Computed values

According to PET-OMat-S (machine-learned potential), Ga2Al4As3N3 (P3m1) has an incompressibility of 90 GPa. According to r2SCAN, GdC2 (C2/c) has an incompressibility of 98 GPa. At the PET-OMat-S (machine-learned potential) level, hexagonal NiLaGe (No. 194) shows an incompressibility of 83 GPa. At the r2SCAN level, tetragonal Ag9Cr2Ti (No. 123) shows an incompressibility of 99 GPa. According to PET-OMat-S (machine-learned potential), orthorhombic ZrTb3As4 (No. 65) has an incompressibility of 85 GPa. According to r2SCAN, monoclinic BeGePSb (No. 9) has an incompressibility of 72 GPa. At the PET-OMat-S (machine-learned potential) level, tetragonal CuPt2Ta (No. 123) shows an incompressibility of 195 GPa. At the HSE06 level, monoclinic Sn3Y2Si2 (No. 12) shows an incompressibility of 61 GPa. According to PET-OMAD-S (machine-learned potential), Rb3K2AgSb2 (R-3m) has an incompressibility of 15 GPa. According to SevenNet-0 (machine-learned potential), cubic V2CaO4 (No. 227) (remark: doubtful: the cell is unstable against strain in DFT) has an incompressibility of 133 GPa. According to HSE06, tetragonal TiHgK2Se4 (No. 121) has an incompressibility of 23 GPa. At the CHGNet 0.3.0 (machine-learned potential) level, tetragonal Ag3Ti (No. 139) shows an incompressibility of 117 GPa. At the PET-OMat-S (machine-learned potential) level, tetragonal FeRh4La2As3 (No. 115) shows an incompressibility of 132 GPa. According to MACE-MPA-0 (machine-learned potential), monoclinic ordered In0.2Ga0.8N (No. 8) has an incompressibility of 145 GPa. At the MACE-MPA-0 (machine-learned potential) level, YTaN2O (P21/c) shows an incompressibility of 179 GPa. According to PET-MAD-S 1.6 (machine-learned potential), monoclinic SnGaMg5Ca (No. 15) has an incompressibility of 40 GPa.